Calculated properties

According to r²SCAN+rVV10, Cl-covered Al(111) at a coverage of 10.9 Cl atoms/nm², starting from the clean surface (A = 0.83 nm² per surface cell) (remark: a rebuilt layer, which a real surface needn't reach; from a provisional projection) has an average back-bond ICOHP to Al before surface modification (bonds that stay intact, surface Al that receives 1 added Cl) of -1.93 eV and a ⟨ICOHP⟩ of intact Al–Al backbonds, after modification, surface Al with 1 added Cl of -2.01 eV.

At the r²SCAN with semicore states level, an O atom (bonded to 3 In at 2.03 to 2.10 Å) in amorphous 4:2:3 indium-gallium-zinc oxide (pristine, quenched model 4) (remark: such values missed their lab check; a learned potential made the glass) shows a nuclear quadrupole coupling constant C_Q of ¹⁷O of 5.24 MHz.

At the DD-RSH-CAM level, Ge on Y's site in orthorhombic YF3 in Pnma shows a distance between Ge and its nearest neighbor F in the -3 charge state of 2.23 Å and a Ge off-site displacement, q = -3 of 0.72 Å.

At the ωB97X-D3(BJ) level, the gas-phase reaction Hf(CH3CH(CH3)O)4 + SiH3OH → Hf(CH3CH(CH3)O)3(OSiH3) + CH3CH(CH3)OH (second reactant: a molecular model of a lone silanol, in its smallest model; surface modeled: silica) shows a reaction entropy ΔS$_{r}$ (298 K, 1 bar) of 13.4 J/(mol K) and a ΔZPE_rxn of 3.0 kJ mol⁻¹.

According to HSE06, P substituting for N (P$_\text{N}$) in wurtzite AlN (charge +1, spin 1/2, about C3v symmetry, nucleus: N with 4 Al at 1.88 to 1.91 Å, 3.15 Å from the atom with the most spin, mean of 3 alike) has an isotropic ¹⁴N hfcc of 4.21 MHz, a ¹⁴N dipolar HFCC A$_{dip}$ (A∥ = A$_{iso}$ + 2A_dip) of 2.40 MHz, a ¹⁴N nuclear quadrupole coupling constant of 0.21 MHz, an electric field gradient asymmetry parameter of 0.75, an atomic spin population (Voronoi partitioning) of 0.044 electrons and an integrated s spin density inside the atomic PAW sphere of 0.002 electrons.

At the r²SCAN+rVV10 level, a freestanding (010)-oriented monoclinic ZrO$_{2}$ (P21/c) thin film with a thickness of 6 cation layers (relaxed in-plane lattice parameters, as-cut surface areas, clean surfaces) (remark: the same calculation in HSE06 missed its lab check; the k-mesh can miss a band edge) shows an ionisation energy from the bulk band edge (mean of both faces) of 8.06 eV.

According to r²SCAN + T-matrix and Boltzmann transport, Ge substituting for Ga (Ge$_\text{Ga}$) in rhombohedral ZnInGaO$_{4}$ in R3m (modeled as ordered, q = +1 defects at 1E20/cm³, no phonon scattering by electrons or holes) (remark: this method missed its lab check on dopants that give free carriers; the defect's scattering is probably a little low; the real, disordered material conducts heat much less well) has a phonon thermal conductivity normal to the c-axis at room temperature of 26.7 W/mK and a c-axis lattice thermal conductivity κ$_{L}$ at room temperature of 19.4 W/mK.

At the r²SCAN+rVV10 level, the reaction OH* + PhCOOH → C7H5O2* + H2O (PhCOOH = benzoic acid) on SiOCH, modeled as methylated amorphous SiO$_{2}$ with 2.8 Si-CH$_{3}$ and 1.4 OH per nm² (slab cell with a surface area of 1.45 nm²) (remark: this method missed its lab check on barriers; one patch of a glass that a learned potential made; the slab may have a lower form) shows an E$_{a}$ from the adsorbed state of 1.03 eV and a transition-state energy relative to the separated reactants of 0.13 eV.